First-principles data

r2SCAN predicts that interstitial V at the perfect 60° dislocation in Si in Fd-3m (Burgers vector 1/2⟨110⟩, line along ⟨110⟩, glide plane (111), core structure: glide set, with a 5/7 ring and its core atoms paired along the line, one defect per 15.4 Å of line) (remark: this method missed its lab check; the clean dislocation would itself be charged) has a binding energy to the dislocation (positive if they attract, charge +1) of 0.47 eV.
dielectric-dependent r2SCAN hybrid on r2SCAN geometries predicts that interstitial B at the Si core of the vacancy-type Frank partial dislocation in SiC in P63mc, hexagonal (4H polytype, b = 1/4[0001], line direction ⟨11-20⟩, fault plane (0001), lowest-energy core found, one defect every 12.3 Å along the line) (remark: the same calculation in r2SCAN missed its lab check in Si; the clean core has a lower form, which was corrected for) has a binding energy to the dislocation (positive if they attract, charge +1) of 4.01 eV.